Simulation summary

## hcp Cd (space group P6₃/mmc), Au_Cd defect, substitution level 1/36
GGA-PBEsol results
DOS within ~0.4 eV of EF: 0.254 states/eV per atom